Computed values

[perturbation theory (r²SCAN)] cadmium indium selenide (space group #121): high-frequency dielectric constant used as input to AMSET = 6.8
[perturbation theory (r²SCAN)] Cu₂MgSe₃SiTe (space group #8): high-frequency dielectric constant used as input to AMSET = 7.7
[perturbation theory (r²SCAN)] LiN₃Si₂ (space group #36): high-frequency dielectric constant used as input to AMSET = 4.0
[perturbation theory (r²SCAN)] AgCuMgSiTe₄ (space group #82): high-frequency dielectric constant used as input to AMSET = 8.7
[perturbation theory (r²SCAN+U)] Zn3Mo2O9 (space group P21/m): high-frequency dielectric constant used as input to AMSET = 3.5
[perturbation theory (r²SCAN)] ε-InSe (space group P-6m2): high-frequency dielectric constant used as input to AMSET = 7.2
[perturbation theory (r²SCAN)] Cd₄HgTe₅ (space group #160), temperature: 600, bands: hse06, carriers: holes, doping: 19: high-frequency dielectric constant used as input to AMSET = 8.7
[perturbation theory (r²SCAN)] AuS₂Sc (space group #166): high-frequency dielectric constant used as input to AMSET = 7.2